Formula  Case  Theory  Remark  Mean length of the stretching bonds [Å]
Q³ α-cristobalite SiO₂(101) surface (4.9 SiOH nm⁻²)  band of the antisymmetric C-H stretch of CH3 bonded to O (6 modes per cell) at the reacting site before the step O-Hf(OMe)3* + H2S → O-Hf(OMe)2(SH)* + MeOH (earlier: Hf(OMe)4 monomer binds at O-H and loses OMe as MeOH), 1.6 nm² cell  PBEsol  -  1.106
bare surface of amorphous InGaZnO₄  band of the Al-O stretch of O bonded to Al, Ga and Zn (mixed with the Ga-O stretch of O bonded to Al, Ga and Zn; skeletal bend at Zn bonded to five O; one mode per cell) at the reacting site before the step AlMe2* → AlMe* + Me* (earlier: AlMe3 monomer dissociates at its bond to Me), 1.2 nm² cell  rev-vdW-DF2  one small patch, and a learned potential made the glass  1.788